{"formula": "SeBr", "sg": "R-3", "xc": "r²SCAN+D4", "total magnetic moment per atom [Bohr magnetons per atom]": 0.00}
{"formula": "SrCN3H3", "sg": "P6_3/m, #176", "xc": "PBE", "total magnetic moment per atom [Bohr magnetons per atom]": 0.00}
{"formula": "YSc3(BO3)4", "sg": "R32, #155", "xc": "r2SCAN", "total magnetic moment per atom [Bohr magnetons per atom]": 0.00}
{"formula": "TcRhGeAs", "sg": "P21/m", "xc": "r2SCAN", "total magnetic moment per atom [Bohr magnetons per atom]": 0.00}
{"formula": "europium copper antimonide (EuCu2Sb2)", "sg": "P4/nmm, #129", "xc": "r2SCAN", "total magnetic moment per atom [Bohr magnetons per atom]": 0.00}
{"formula": "W3Si6C6N14", "sg": "P-62m, #189", "xc": "r²SCAN+rVV10", "total magnetic moment per atom [Bohr magnetons per atom]": 0.00}
{"formula": "lanthanum bismuth fluoride (LaBiF6)", "sg": "Pm, #6", "xc": "HSE06", "total magnetic moment per atom [Bohr magnetons per atom]": 0.00}
{"formula": "lithium magnesium gold germanide (LiMgAuGe)", "sg": "F-43m, #216", "xc": "PBE", "total magnetic moment per atom [Bohr magnetons per atom]": 0.00}